DFT results

crystal	symmetry	case	functional	density [g/cm³]	cohesive energy [eV/atom]
tetragonal Ba₃Ti₂O₇	I4/mmm	no spin	r2SCAN meta-GGA	6.01	6.26